DFT results

PtPd2Zn6 in C2/m, -2.25% biaxial strain in the (001) plane / HISS / density of states within about 0.2 eV of the Fermi level 0.205 states/eV per atom / energy relative to the unstrained cell 5.076 meV/atom / mean in-plane stress, positive in tension -2.156 GPa